Simulation summary

We ran TPSS on the (0001) surface plane of rhombohedral cobalt aluminum oxide (CoAlO3) [R-3, No. 148] (d_slab = 4.3 Å) and found that its E_vac − E_CBM is 2.6 eV.
When the (0 1 0) surface plane of orthorhombic In3P2Sb [Imm2, No. 44] (d_slab = 6.4 Å) is calculated with DFT (PBE), the E_vac − E_CBM is 4.4 eV.
We ran DFT (LDA) on a 2D sheet of orthorhombic AgBiOCl2 [Cmcm, No. 63] (layer count 1) and found that its E_vac − E_CBM is 3.9 eV.
We ran hybrid DFT (HSE06) on the (0 1 0) surface plane of orthorhombic lithium carbide (LiC) [Immm, No. 71] (d_slab = 12.0 Å) and found that its E_vac − E_CBM is 3.2 eV.
When a 2D sheet of monoclinic hafnium zirconium selenide (Hf3ZrSe8) [P2/m, No. 10] (2-layer stack) is calculated with optB88-vdW, the E_vac − E_CBM is 5.3 eV.
We ran HSE06@PBE on the (11-20) surface plane of trigonal cadmium mercury sulfide (CdHgS2) [P3m1, No. 156] (d_slab = 8.3 Å) and found that its E_vac − E_CBM is 4.3 eV.
When a (110)-oriented film of indium arsenide (InAs) (about 11 Å thick, with antimony in place of the outermost arsenic) is calculated with DFT (PBEsol), the E_vac − E_CBM is 4.1 eV.
We ran DFT (LDA) on the (11-20) surface plane of trigonal Cd2PCl [P3m1, No. 156] (d_slab = 8.6 Å) and found that its E_vac − E_CBM is 4.8 eV.
We ran DFT (PBE) on a sheet of Cu2Bi2Al2S3Cl8 [P63/m] (2 layers) and found that its E_vac − E_CBM is 4.9 eV.
When the (111) surface of alpha-Sn [Fd-3m] (3.8 Å film, hydrogen-capped) is calculated with DFT (PBEsol), the E_vac − E_CBM is 4.3 eV.
When a 2D sheet of rhombohedral Sb2SeTe2 [R3m, No. 160] (2-layer stack) is calculated with PBE+D3(BJ) (remark: doubtful), the E_vac − E_CBM is 4.1 eV.
When a sheet of InGaS2 [R3m] (1 layer) is calculated with PBE+D3(BJ) (remark: doubtful), the E_vac − E_CBM is 4.5 eV.
We ran DFT (PBE) on the (001) surface of diamond cubic Si [Fd-3m] (9.6 Å film, hydrogen-capped) and found that its E_vac − E_CBM is 3.8 eV.
When a 2D sheet of rhombohedral Sb2Te3 [R-3m, No. 166] (2-layer stack) is calculated with PBE+D3, the E_vac − E_CBM is 4.2 eV.
We ran DFT (PBEsol) on the (1 0 0) surface plane of t-ZrO2 (d_slab = 3.6 Å) and found that its E_vac − E_CBM is 2.6 eV. When ZrO2 (phase not stated) is measured, the electron affinity is 2.07 eV.
We ran DFT (r2SCAN) on the (11-20) surface of InGa3AlP5 [R3m] (5.9 Å film) and found that its E_vac − E_CBM is 4.9 eV.
We ran DFT (PBE) on the (11-20) surface plane of trigonal Ga2AlP2As [P3m1, No. 156] (d_slab = 5.9 Å) and found that its E_vac − E_CBM is 4.9 eV.
We ran hybrid DFT (HSE06) on the (001) surface of Li2HOI [Pnma] (13.2 Å film) and found that its E_vac − E_CBM is 1.8 eV.
We ran DFT (PBE) on the (0 0 1) surface plane of geversite (PtSb2) (d_slab = 6.5 Å) and found that its E_vac − E_CBM is 4.4 eV.
We ran DFT (r2SCAN) on the (11-20) surface plane of trigonal Si2GeSn [P3m1, No. 156] (6.1 Å thick hydrogen-passivated film) and found that its E_vac − E_CBM is 3.1 eV.
When the (1 0 0) surface plane of tetragonal GaPO4 [I-4, No. 82] (d_slab = 7.4 Å) is calculated with DFT (PBEsol), the E_vac − E_CBM is 5.4 eV.
We ran DFT (PBE) on the (11-20) surface plane of CuPt-ordered InAlP2 (d_slab = 8.1 Å) and found that its E_vac − E_CBM is 4.0 eV.
We ran DFT (PBE) on the (11-20) surface plane of trigonal LiCuClBr [P3m1, No. 156] (d_slab = 3.9 Å) and found that its E_vac − E_CBM is 2.6 eV.
When the (11-20) surface of InGaAlP3 [P3m1] (6.0 Å film) is calculated with WC, the E_vac − E_CBM is 4.9 eV.
We ran PBE+D3(BJ) on a 2D sheet of trigonal BiTeI [P3m1, No. 156] (3-layer stack) (remark: doubtful) and found that its E_vac − E_CBM is 3.8 eV.
When the (10-10) surface plane of cadmoselite (CdSe) (d_slab = 15.2 Å) is calculated with DFT (PBEsol), the E_vac − E_CBM is 4.8 eV. In experiments on CdSe (hexagonal, P63mc), the electron affinity is 4.95 eV.
We ran HSE06@PBE on the (0 1 0) surface plane of sinoite (Si2N2O) (d_slab = 8.2 Å) and found that its E_vac − E_CBM is 2.9 eV.
When the (1 1 0) surface plane of monoclinic In2Ge2O7 (d_slab = 15.7 Å) is calculated with DFT (PBEsol), the E_vac − E_CBM is 5.8 eV.
When a sheet of Bi5SbTe2Se7 is calculated with hybrid DFT (HSE06), the E_vac − E_CBM is 4.9 eV.
When the (11-20) surface plane of trigonal indium gallium antimonide (InGaSb2) [P3m1, No. 156] (d_slab = 11.1 Å) is calculated with DFT (PBE), the E_vac − E_CBM is 3.6 eV.
When the (1 1 0) surface plane of tetragonal Na2BrCl [P4/mmm, No. 123] (d_slab = 5.8 Å) is calculated with DFT (PBEsol), the E_vac − E_CBM is 2.0 eV.
We ran DFT (PBEsol) on the (0 1 0) surface plane of orthorhombic tin silicide (SnSi2) [Imm2, No. 44] (6.2 Å thick hydrogen-passivated film) and found that its E_vac − E_CBM is 3.8 eV.